Computed values

With r2SCAN molecular dynamics, we obtain for the recoil ejection of F from the surface of pristine Mo(100) after an uptake of 7.6 F atoms nm⁻² (outward normal impulse on the fluorine atom, bound to the surface via 2 molybdenum neighbors and recessed 0.01 Å from the highest atom, 0.79 nm² simulation cell at 0 K) (remark: not checked against measurements) an estimated outward kinetic energy of the ejected F atom after a recoil of 8.123 eV of 2.35 eV.